Within PBE+U, SbNi$_{3}$F$_{12}$ (space group Im-3m) is found to have a magnetic moment of 0.31 μB/atom.
Fe7W (space group Im-3m) (+0.75% shear strain between [110] and [001]) was studied in PW91, where its magnetic moment equals 1.74 μB/atom.
Within DFT-r2SCAN, NaInV2O6 (space group C2/c) is found to have a magnetic moment of 0.00 μB/atom.
FePtMn$_{2}$ (space group F-43m) was studied in WC, where its magnetic moment equals 1.94 μB/atom.
Within PBE+D2, CoAgAl (space group P3m1) is found to have a magnetic moment of 0.39 μB/atom.
lanthanum vanadite (space group Pm-3m) was studied in DFT (LDA) (remark: not the ground state; doubtful), where its magnetic moment equals 0.00 μB/atom.
ScCrH$_{2}$ (space group Pmmm) was studied in DFT-PBEsol, where its magnetic moment equals 0.53 μB/atom.
KBiRu2O6 (space group Imm2) (-4.5% uniaxial strain along [001]) was studied in vdW-DF-C09, where its magnetic moment equals 0.32 μB/atom.
Sr2MnCrO6 (space group P4/mmm) was studied in DFT-PBEsol, where its magnetic moment equals 0.50 μB/atom.
FeNiB (space group Fmmm) ((010) plane strained biaxially by -3%, remaining dimensions unchanged) was studied in DFT-PBE, where its magnetic moment equals 0.55 μB/atom.
LiLa$_{2}$RuO$_{6}$ (space group P2$_{1}$/c) (biaxial ε$_{∥}$ = -0.75%, (010) plane) was studied in HSE06@PBE, where its magnetic moment equals 0.30 μB/atom.
In experiments on unstrained RbNiF3 (6H hexagonal perovskite, P63/mmc), the saturation moment per atom is 0.152 μB (4.2 K). Within DFT-r2SCAN, cubic rubidium nickel fluoride (using the KNiF$_{3}$ cell parameters) is found to have a magnetic moment of 0.00 μB/atom.
Within DFT-PBEsol, InGaCuO$_{4}$ (space group R3m) (uniaxially strained by +2% along [0001]) is found to have a magnetic moment of 0.14 μB/atom.
Within AM05, Mn$_{2}$Fe$_{2}$PdNi$_{3}$ (space group Pmmm) (+1.5% uniaxial deformation along [010], cell otherwise fixed) is found to have a magnetic moment of 1.86 μB/atom.
K$_{6}$RhCrF$_{12}$ (space group R-3m) was studied in DFT (LDA), where its magnetic moment equals 0.15 μB/atom.
FeMn2CSn (space group P4/mmm) was studied in DFT-PBE (remark: doubtful), where its magnetic moment equals 0.65 μB/atom.